DFT results

Al1 As4 Au1 Si2 [I-4], temperature: 300; Boltzmann equation in PET-MAD, on a structure that the potential relaxed and DFT didn't; MFP below which phonons contribute 50% of κ_lat at room temperature (ML potential, BTE): 18.0 nm; a-axis lattice thermal conductivity at room temperature (BTE, machine-learned potential): 3.69 W/(m K); lattice thermal conductivity κb at room temperature from BTE calculations with an ML potential: 3.69 W/(m K); κph ∥ c (300 K, BTE, ML potential): 2.80 W/(m K)
vanadium dioxyfluoride (VO2F) [Cmcm], temperature: 300; Boltzmann equation in PET-MAD, on a structure that the potential relaxed and DFT didn't; MFP below which phonons contribute 50% of κ_lat at room temperature (ML potential, BTE): 2.9 nm